Calculated properties

tricopper silicide (Cu3Si) (space group Pm-3m, cubic)
functional: WC
electronic DOS in a window of about ±0.2 eV centered on the Fermi energy: 0.292 states/eV per atom
mean magnitude of the group velocity on the Fermi surface: 9.645 10⁵ m/s

barium cadmium sulfide (Ba2CdS3) (space group Immm, orthorhombic)
functional: DFT-r2SCAN
formation enthalpy: -1.78 eV atom⁻¹